Computed values

SmScPd in P-62m, no. 189 | r2SCAN | formation enthalpy -0.6 eV/atom
CsIr2Ge2 in I4/mmm, no. 139 | r2SCAN | formation enthalpy -0.3 eV/atom